Compound, Space group, Case, Functional, Remark, Result
CdAl2Te4, I-4, under an applied pressure of 4 GPa, PBE+D3(BJ), -, CBM effective mass 0.27 m0
NbNO, I41md, at 4 GPa, RPBE, -, mh* (harmonic average over directions) 0.494 m0
Ni4SiGe3, Pm, -, DFT-r2SCAN, -, cell parameter a 5.283 Å; b 3.399 Å; cell length c 5.766 Å; ρ 7.710 g/cm3; mean distance to the closest neighbouring atom 2.310 Å; conventional-cell β 90.01 degrees
Ni3Cu3Sb2, Pmm2, -, DFT-PBE, -, average volume per atom 14.2 Å^3/atom
CsPtGe3, I4mm, -, PET-OMat-S (machine-learned potential), without LO-TO splitting, highest optical phonon frequency at Γ 175 cm-1
Rb2ClBr, P4mm, -, DFT-PBE, -, average volume per atom 34.4 Å^3/atom
MnPd3B2C2, P-6m2, -, DFT-PBE, -, total magnetic moment per atom 0.21 Bohr magnetons per atom
Hf2CTe2, I4/mmm, -, r²SCAN+D3(BJ), -, average volume per atom 25.8 Å^3/atom